Simulation summary

| compound | functional | molar reaction entropy Δ_rS at T = 298 K and p = 1 bar [J/(mol K)] | change in zero-point energy on reaction [kJ/mol] |
|---|---|---|---|
| gas-phase ligand exchange between YCl3 and Zn(C2H5)2 to form Y(C2H5)Cl2 and Zn(C2H5)Cl | ωB97X-D3(BJ) | 7.3 | -3.1 |